First-principles data

[PBE] Cu1 Li1 Mn2 O4 (P-1) (remark: doubtful: the gap is so narrow that the bands may be inverted): hole mass (harmonic mean over directions) = 1.631 m_e
[LDA] Hf2SnSiO8 (Cmm2): hole mass (harmonic mean over directions) = 1.973 m_e
[GLLB-SC] O6 Si2 Ti1 (C2), biaxial ε_∥ = -2%, (001) plane: hole mass (harmonic mean over directions) = 3.505 m_e
[PBEsol] Ba2 Cd1 O3 (C2/c) (remark: doubtful): hole mass (harmonic mean over directions) = 1.862 m_e
[PBE] C2 Cs2 Pt1 (P-3m1), biaxial ε_∥ = -2.25%, (10-10) plane (remark: doubtful): hole mass (harmonic mean over directions) = 0.317 m_e
[SCAN] As1 B1 In2 P2 (Imm2): hole mass (harmonic mean over directions) = 0.158 m_e
[PBE+D3] HgPbSe2 (P3m1): hole mass (harmonic mean over directions) = 0.536 m_e
[PBE] Bi4 Se3 Te3, 2D form (remark: doubtful): hole mass (harmonic mean over directions) = 0.646 m_e